Calculated properties

We ran r2SCAN meta-GGA on alpha-AgGaO2 (space group R-3m) (-1.5% uniaxial strain along [1-100]) and found that its strain energy is 1.991 meV per atom and its tension-positive uniaxial stress is -3.361 GPa. When Hf2TaSe3Te3 (space group P3m1) (-4.5% biaxial strain parallel to (0001), zero out-of-plane strain) is calculated with HSE06+D3(BJ), the strain energy is 46.72 meV per atom and the mean in-plane stress σ_∥ (positive = tensile) is -7.234 GPa. When ordered In0.6Ga0.4P0.4Sb0.6 (space group C2) ((010) in-plane biaxial strain of +1.6%) is calculated with r2SCAN+D3(BJ), the strain energy is 3.765 meV per atom and the mean in-plane stress σ_∥ (positive = tensile) is 1.315 GPa. When scheelite YNbO4 (under uniaxial strain of +0.75% in the [001] direction) is calculated with r2SCAN+D3(BJ), the strain energy is 0.420 meV per atom and the tension-positive uniaxial stress is 1.457 GPa. We ran AM05 on ordered Si0.3Ge0.7 (space group R3m) ((0001) in-plane biaxial strain of -1%) and found that its strain energy is 2.582 meV per atom and its mean in-plane stress σ_∥ (positive = tensile) is -1.883 GPa. We ran r2SCAN meta-GGA on orthorhombic ZnSiN2 (under +3.6% shear between [001] and [100]) and found that its strain energy is 4.223 meV per atom and its shearing stress (τ) is 3.656 GPa. We ran HSE06 hybrid DFT on Ru2Co2Ni (space group P2/m) ((001) in-plane biaxial strain of -3%) (remark: doubtful) and found that its strain energy is 33.28 meV per atom and its mean in-plane stress σ_∥ (positive = tensile) is -13.99 GPa. We ran r2SCAN meta-GGA on B1 ZnO (under uniaxial strain of +1.5% in the [001] direction) and found that its strain energy is 0.899 meV per atom and its tension-positive uniaxial stress is 1.933 GPa. We ran MACE-MPA-0 (machine-learned potential) on Nb5Ni (space group Cmmm) (+2% biaxial strain parallel to (001), zero out-of-plane strain) and found that its strain energy is 15.49 meV per atom and its mean in-plane stress σ_∥ (positive = tensile) is 6.913 GPa. We ran r2SCAN meta-GGA on BaTaNbO6 (space group Cm) (+1.5% [001] uniaxial strain, lateral dimensions fixed) and found that its strain energy is 1.464 meV per atom and its tension-positive uniaxial stress is 1.930 GPa. When Ba3Sb2O8 (space group R-3m) ((0001) in-plane biaxial strain of -2.4%) is calculated with PBEsol+D3, the strain energy is 7.456 meV per atom and the mean in-plane stress σ_∥ (positive = tensile) is -3.071 GPa. We ran MACE-MPA-0 (machine-learned potential) on ordered InP0.8Sb0.2 (space group Imm2) ((100) in-plane biaxial strain of -2.4%) and found that its strain energy is 10.75 meV per atom and its mean in-plane stress σ_∥ (positive = tensile) is -2.570 GPa. When ordered In0.25Al0.75Sb (space group P3m1) (+3% biaxial strain parallel to (11-20), zero out-of-plane strain) is calculated with r2SCAN meta-GGA, the strain energy is 20.73 meV per atom and the mean in-plane stress σ_∥ (positive = tensile) is 3.368 GPa. We ran MACE-MPA-0 (machine-learned potential) on ordered Si0.5Ge0.5 (space group P-6m2) ((0001) in-plane biaxial strain of -0.5%) and found that its strain energy is 0.630 meV per atom and its mean in-plane stress σ_∥ (positive = tensile) is -0.932 GPa. When Ta2Pd (space group P4/nmm) (+2.25% shear strain between [001] and [100]) is calculated with EAM (force field), the strain energy is 2.276 meV per atom and the shearing stress (τ) is 1.855 GPa. When ordered In0.6Al0.4P0.4As0.6 (space group R3m) ((0001) in-plane biaxial strain of +1%) is calculated with PET-OMat-S+D3(BJ) (machine-learned potential), the strain energy is 2.017 meV per atom and the mean in-plane stress σ_∥ (positive = tensile) is 1.292 GPa. We ran DFT-LDA on SrRu2O6 (space group P-31m) (under +0.75% shear between [1-100] and [0001]) and found that its strain energy is 0.106 meV per atom and its shearing stress (τ) is 0.338 GPa. When VPd3 (space group Pm-3m) (+2.25% uniaxial strain along [111]) is calculated with MEAM (force field) (remark: not the ground state), the strain energy is 5.377 meV per atom and the tension-positive uniaxial stress is 5.259 GPa. We ran PET-MAD-S 1.6 (machine-learned potential) on Cs5H3F2 (space group C2/m) ((001) in-plane biaxial strain of +2.4%) and found that its strain energy is 2.819 meV per atom and its mean in-plane stress σ_∥ (positive = tensile) is 0.570 GPa. We ran r2SCAN+D3(BJ) on 4H-SnS2 (space group P63mc) (+2.25% shear strain between [1-100] and [11-20]) and found that its strain energy is 1.818 meV per atom and its shearing stress (τ) is 1.121 GPa. We ran r2SCAN meta-GGA on Bi4O7 (space group P-1) ((100) in-plane biaxial strain of +3%) and found that its strain energy is 13.22 meV per atom and its mean in-plane stress σ_∥ (positive = tensile) is 4.200 GPa. When Al4As3Sb (space group Pmm2) (+0.5% biaxial strain in the (001) plane) is calculated with GFN1-xTB (tight binding), the strain energy is 0.254 meV per atom and the mean in-plane stress σ_∥ (positive = tensile) is 0.350 GPa. We ran r2SCAN meta-GGA on ordered In0.8Al0.2P0.2As0.8 (space group R3m) (under uniaxial strain of -2% in the [11-20] direction) and found that its strain energy is 2.999 meV per atom and its tension-positive uniaxial stress is -1.809 GPa. When TaVMoRu (space group P4mm) ((100) in-plane biaxial strain of +0.5%) is calculated with PET-MAD-S 1.6 (machine-learned potential), the strain energy is 1.055 meV per atom and the mean in-plane stress σ_∥ (positive = tensile) is 2.125 GPa.